DFT results

At the r2SCAN level, NbPdAuZn (space group No. 99) shows a Bader volume averaged over Nb sites of 14.6 Å3, a Bader volume averaged over Pd sites of 17.3 Å3, a Bader volume averaged over Au sites of 19.5 Å3 and a Bader volume averaged over Zn sites of 11.5 Å3.